First-principles data

| formula | space group | case | method | result |
|---|---|---|---|---|
| Sc2Pt3Al5 | No. 36 | - | r2SCAN | shear modulus μ 47 GPa; elastic modulus (E) 125 GPa |
| Sr2AuTaO6 | P21/m | - | G0W0 from r²SCAN | calculated Eg,dir − Eg (G0W0, no excitonic effects) 0.00 eV |
| K2Ba2O3 | C2/m | - | DD-r²SCANH with spin-orbit coupling | calculated energy gap 3.42 eV |
| ThHf2Co9 | No. 166 | - | r2SCAN | largest atom-resolved magnetic moment 1.55 μ_B; magnetization 0.74 T; absolute DOS spin polarization at EF 48 %; min(E_non-FM) − EFM 29 meV per magnetic atom |
| Mn3AlC | No. 221 | - | r2SCAN | heat of formation -0.18 eV atom⁻¹ |
| CaBeO2 | No. 152 | - | r2SCAN | electronic dielectric permittivity εel (r2SCAN meta-GGA) 3.22 |
| As4Te3Se3 | R3m | (0001) surface | r²SCAN+D4 | surface formation energy 0.15 J m-2 |
| FeCo3Ge | No. 198 | double counting: fixed, bands: r2scan, kelvin: 600, wavelength: 5000 | r²SCAN+DMFT at 600 K with a fixed double counting | paramagnetic gap from the DMFT optics calculation 0.0 eV; 5000 nm optical reflectivity within DMFT 86 %; optical absorption coefficient α at λ = 5000 nm (DMFT) 31.7 per μm; ratio of DMFT to DFT optical spectral weight up to 0.5 eV 88 %; DMFT solar absorptance of a flat surface 35.2 %; DMFT-calculated visible light transmission (VLT) through a 10 nm metal layer 25 % |
| cesium hexafluorobromate (CsBrF6) | No. 148 | - | the Bethe-Salpeter equation (on r²SCAN's bands) | BSE-calculated electron–hole binding energy of the lowest-lying spin-singlet exciton 2.798 eV; E(S1) − E(T1) 1739.1 meV; oscillator strength f of the lowest-energy bright exciton, maximized over light polarization 2.1 per nm³; total oscillator strength f_tot of the first bright exciton 1.40 per nm³; splitting between the lowest singlet and the first non-dark singlet 0.000 meV; energy of the first bright exciton relative to the lowest singlet exciton 0.000 meV |
| Ba2N | R-3m | - | vdW-DF-cx | density 4.81 g/cm^3; ΔE vs. competing phases -15 meV/atom; electronic DOS g(EF) 0.78 per eV per atom |
| K2As2P | Fmmm | - | r2SCAN | electronic dielectric permittivity εel (r2SCAN meta-GGA) 5.41 |
| chalcopyrite lithium indium selenide | No. 122 | - | AMSET without the carriers' screening of phonons (r²SCAN's bands fitted to HSE06's, with spin-orbit coupling) | AMSET-calculated electron mobility μe at 600 K 44 cm² V⁻¹ s⁻¹; maximum n-type power factor at 600 K (AMSET) 3.1 μW/(cm K²); AMSET thermopower at n = 10¹⁹ cm⁻³ and T = 600 K -217 uV/K; maximum figure of merit zT under electron doping at 600 K using an assumed lattice thermal conductivity 0.16; μe (AMSET, 600 K, second-best axis) 44 cm² V⁻¹ s⁻¹; intrinsic electron–polar-phonon scattering rate at 600 K 138.7 per ps |